First-principles data

With AM05, we obtain for the (001) surface of iron titanium sulfide (FeTi$_2$S$_4$) (C2/m) (10.1 Å thin film) (remark: doubtful) a DOS near E$_F$ (about ±0.2 eV) of 0.518 states/eV per atom. With HSE, we obtain for the (101) surface of beta-copper mercury iodide (16.7 Å thin film) a CBM depth below vacuum of 4.25 eV. With LAK, we obtain for 1T-hafnium diselenide (P-3m1) a calculated electronic band gap of 0.73 eV. Experimentally, HfSe2 (P-3m1) has a band gap of 1.13 eV (CdI2 type, indirect, optical absorption). With r²SCAN+D3(BJ), we obtain for a Bi atom occupying a Hf lattice site in hafnium zirconium sulfide (HfZr$_2$S$_6$) (P-3m1) (on 1 of 4 sublattice sites) a calculated largest eigenvalue gap in the neighborhood of the Fermi level of 1.037 eV and a calculated E$_{gap}$ (HOMO-LUMO) of 0.000 eV.